{"compound": "Al6RhGe2", "space_group": "P-62m, hexagonal", "method": "r2SCAN meta-GGA", "ab-plane electron-phonon resistivity at 300 K [μΩ cm]": 22.94, "ρc (phonon-limited, 300 K) [μΩ cm]": 9.156, "λ": 0.363, "electron mean free path (EMFP) at 300 K [nm]": 13.37}
{"compound": "Al3ZnLa", "space_group": "I-4m2, tetragonal", "method": "r2SCAN meta-GGA", "ab-plane electron-phonon resistivity at 300 K [μΩ cm]": 25.78, "ρc (phonon-limited, 300 K) [μΩ cm]": 32.44, "λ": 0.292, "electron mean free path (EMFP) at 300 K [nm]": 10.06}
{"compound": "TaMoCN", "space_group": "P31m, trigonal", "method": "r2SCAN meta-GGA", "remark": "doubtful", "ab-plane electron-phonon resistivity at 300 K [μΩ cm]": 44.29, "ρc (phonon-limited, 300 K) [μΩ cm]": 65.38, "λ": 0.224, "electron mean free path (EMFP) at 300 K [nm]": 9.092}
{"compound": "AlCuCa", "space_group": "P-62m, hexagonal", "method": "r2SCAN meta-GGA", "ab-plane electron-phonon resistivity at 300 K [μΩ cm]": 15.47, "ρc (phonon-limited, 300 K) [μΩ cm]": 16.91, "λ": 0.340, "electron mean free path (EMFP) at 300 K [nm]": 9.568}
{"compound": "ordered Ta1.5Nb0.5W", "space_group": "P4/mmm, tetragonal", "method": "r2SCAN meta-GGA", "ab-plane electron-phonon resistivity at 300 K [μΩ cm]": 11.72, "ρc (phonon-limited, 300 K) [μΩ cm]": 22.45, "λ": 0.661, "electron mean free path (EMFP) at 300 K [nm]": 5.491}
{"compound": "RuW", "space_group": "R3, rhombohedral", "method": "r2SCAN meta-GGA", "remark": "doubtful", "ab-plane electron-phonon resistivity at 300 K [μΩ cm]": 289.8, "ρc (phonon-limited, 300 K) [μΩ cm]": 354.4, "λ": 1.411, "electron mean free path (EMFP) at 300 K [nm]": 1.159}
{"compound": "Pd2ZrMg", "space_group": "P4/mmm, tetragonal", "method": "GGA-PBEsol", "remark": "doubtful", "ab-plane electron-phonon resistivity at 300 K [μΩ cm]": 27.39, "ρc (phonon-limited, 300 K) [μΩ cm]": 20.49, "λ": 0.715, "electron mean free path (EMFP) at 300 K [nm]": 4.813}
{"compound": "CuNiLaSi", "space_group": "P-6m2, hexagonal", "method": "r2SCAN meta-GGA", "ab-plane electron-phonon resistivity at 300 K [μΩ cm]": 37.30, "λ": 0.902, "electron mean free path (EMFP) at 300 K [nm]": 3.412}
{"compound": "Ta2SiC", "space_group": "P63/mmc, hexagonal", "system": "in the unit cell of Ta2GaC", "method": "r2SCAN meta-GGA", "ab-plane electron-phonon resistivity at 300 K [μΩ cm]": 21.79, "ρc (phonon-limited, 300 K) [μΩ cm]": 39.35, "λ": 0.900, "electron mean free path (EMFP) at 300 K [nm]": 3.925}
{"compound": "PtGe", "space_group": "R-3m, rhombohedral", "method": "GGA-PBEsol", "ab-plane electron-phonon resistivity at 300 K [μΩ cm]": 7.837, "ρc (phonon-limited, 300 K) [μΩ cm]": 10.58, "λ": 0.461, "electron mean free path (EMFP) at 300 K [nm]": 11.50}
{"compound": "Zr2N", "space_group": "P-31m, trigonal", "method": "r2SCAN meta-GGA", "ab-plane electron-phonon resistivity at 300 K [μΩ cm]": 146.5, "ρc (phonon-limited, 300 K) [μΩ cm]": 95.37, "λ": 0.690, "electron mean free path (EMFP) at 300 K [nm]": 1.995}
{"compound": "K", "space_group": "Im-3m", "system": "+1% biaxial strain in the (001) plane", "experiment": "unstrained K (Im-3m): resistivity 7.39 μΩ cm (polycrystal, 298 K), resistivity 6.15 μΩ cm (DC), electron–phonon coupling constant 0.13 (recommended thermodynamic lambda)", "method": "r2SCAN meta-GGA", "ab-plane electron-phonon resistivity at 300 K [μΩ cm]": 3.687, "ρc (phonon-limited, 300 K) [μΩ cm]": 3.632, "λ": 0.111, "electron mean free path (EMFP) at 300 K [nm]": 62.86}
{"compound": "Ta5V2", "space_group": "R-3m", "method": "r2SCAN meta-GGA", "ab-plane electron-phonon resistivity at 300 K [μΩ cm]": 32.46, "ρc (phonon-limited, 300 K) [μΩ cm]": 30.00, "λ": 1.075, "electron mean free path (EMFP) at 300 K [nm]": 2.211}
{"compound": "ZnAuNb4C2", "space_group": "P-6m2, hexagonal", "system": "in the unit cell of Nb4AuAlC2", "method": "GGA-PBEsol", "ab-plane electron-phonon resistivity at 300 K [μΩ cm]": 32.01, "ρc (phonon-limited, 300 K) [μΩ cm]": 50.78, "λ": 0.563, "electron mean free path (EMFP) at 300 K [nm]": 4.755}
{"compound": "Ti4Si3Pt", "space_group": "Cmmm, orthorhombic", "method": "GGA-PBEsol", "remark": "doubtful: it relaxed to a cell whose proportions differ from the given one's by over 8%", "ab-plane electron-phonon resistivity at 300 K [μΩ cm]": 31.45, "ρc (phonon-limited, 300 K) [μΩ cm]": 35.65, "λ": 0.458, "electron mean free path (EMFP) at 300 K [nm]": 3.970}
{"compound": "RuLaGe3", "space_group": "I4mm, tetragonal", "method": "r2SCAN meta-GGA", "ab-plane electron-phonon resistivity at 300 K [μΩ cm]": 34.52, "ρc (phonon-limited, 300 K) [μΩ cm]": 19.99, "λ": 0.374, "electron mean free path (EMFP) at 300 K [nm]": 7.203}
{"compound": "InRu3Y4", "space_group": "P4/mmm, tetragonal", "method": "r2SCAN meta-GGA", "ab-plane electron-phonon resistivity at 300 K [μΩ cm]": 16.92, "ρc (phonon-limited, 300 K) [μΩ cm]": 11.94, "λ": 0.246, "electron mean free path (EMFP) at 300 K [nm]": 10.90}
{"compound": "AlY4Ga3", "space_group": "P4/mmm", "method": "r2SCAN meta-GGA", "ab-plane electron-phonon resistivity at 300 K [μΩ cm]": 23.30, "ρc (phonon-limited, 300 K) [μΩ cm]": 23.48, "λ": 0.294, "electron mean free path (EMFP) at 300 K [nm]": 9.637}
{"compound": "AgPdYMg", "space_group": "R3m, rhombohedral", "system": "in the unit cell of MgLaPdAg", "method": "r2SCAN meta-GGA", "ab-plane electron-phonon resistivity at 300 K [μΩ cm]": 16.94, "ρc (phonon-limited, 300 K) [μΩ cm]": 42.25, "λ": 0.482, "electron mean free path (EMFP) at 300 K [nm]": 6.184}
{"compound": "Au2Ti", "space_group": "P4/nmm, tetragonal", "method": "r2SCAN meta-GGA", "ab-plane electron-phonon resistivity at 300 K [μΩ cm]": 13.20, "ρc (phonon-limited, 300 K) [μΩ cm]": 39.24, "λ": 0.261, "electron mean free path (EMFP) at 300 K [nm]": 9.754}
{"compound": "Cu4IrRh", "space_group": "P4/mmm, tetragonal", "method": "r2SCAN meta-GGA", "ab-plane electron-phonon resistivity at 300 K [μΩ cm]": 10.86, "ρc (phonon-limited, 300 K) [μΩ cm]": 27.20, "λ": 0.311, "electron mean free path (EMFP) at 300 K [nm]": 6.474}
{"compound": "ZrNb2Mo3", "space_group": "P4/mmm", "system": "on the lattice of TiNb2Mo3", "method": "GGA-PBEsol", "ab-plane electron-phonon resistivity at 300 K [μΩ cm]": 6.783, "ρc (phonon-limited, 300 K) [μΩ cm]": 8.205, "λ": 0.417, "electron mean free path (EMFP) at 300 K [nm]": 8.908}
{"compound": "HfTa5N6", "space_group": "P-6m2", "system": "on the lattice of HfZr5N6", "method": "GGA-PBEsol", "ab-plane electron-phonon resistivity at 300 K [μΩ cm]": 53.53, "ρc (phonon-limited, 300 K) [μΩ cm]": 79.85, "λ": 0.561, "electron mean free path (EMFP) at 300 K [nm]": 3.981}
{"compound": "CuPdSc2", "space_group": "P4/mmm, tetragonal", "system": "in the unit cell of Sc2PdAg", "method": "GGA-PBEsol", "remark": "doubtful", "ab-plane electron-phonon resistivity at 300 K [μΩ cm]": 24.36, "λ": 0.621}